Computed values

compound, space group, method, splitting of the top two valence bands [eV]
Cs₃PmSb₂O₆, P-3m1, r2SCAN, 0.68
RbCuZnS₂, Cmme, r2SCAN, 0.28
Rb₂PmTbO₄, P2/m, r2SCAN, 0.00
PHF₄, P2₁/c, r2SCAN+rVV10, 0.00
Rb2KCdF5, Immm, r2SCAN, 0.11
RbHo(SeO₄)₂, P-3, r2SCAN, 0.00
SnB₂S₄, Cccm, r2SCAN, 0.70
MgGa₂Se₄, P-42m, r2SCAN+rVV10, 0.00
BaP, P-62m, r2SCAN+rVV10, 0.00
AlNb3(PO4)6, R3, r2SCAN, 0.02
Rb₂K₃InPb₈, R-3m, r2SCAN, 0.35
Na₂LiPaS₄, P2/m, r2SCAN, 0.14
BaWN₃, P1, r2SCAN, 0.15
C15H13ClN2O2, P-1, r2SCAN+rVV10, 0.04
Ba₄B₁₁O₂₀F, Cmc2₁, r2SCAN, 0.00
CsSeH, P2₁/m, r2SCAN+rVV10, 0.00
SrBeF₄, P2₁/c, r2SCAN, 0.00
Bi2MoO6, P42/mnm, r2SCAN, 0.20
ordered Mg₀.₈Cd₀.₂Se, P3m1, r2SCAN+rVV10, 0.00
Tl₂ThSnS₄, P2/m, r2SCAN+rVV10, 1.17
BaSr₅O₆, C2/m, r2SCAN, 0.00
Tl₂GaPaF₈, I-4m2, r2SCAN, 0.13
C22H24N2O8, P-1, r2SCAN+rVV10, 0.45
CdZn₂Se₃, Cc, r2SCAN+rVV10, 0.00
RbGaSnF6, P3, r2SCAN, 1.86
Dy₂Hf₂Mo₇O₂₈, C2/c, r2SCAN, 0.00
Ga2Ge2O7, C2/m, r2SCAN, 0.02
Cs₃Rb₂NpS₆, C2/m, r2SCAN+rVV10, 0.00
MgS, F-43m, r2SCAN, 0.00
Ca₃CeTh₂P₆, C2/m, r2SCAN+rVV10, 0.00
Cd(OH)Cl, P6₃mc, r2SCAN+rVV10, 0.00
C₂H₂F₅N₃S, P2₁/c, r2SCAN+rVV10, 0.00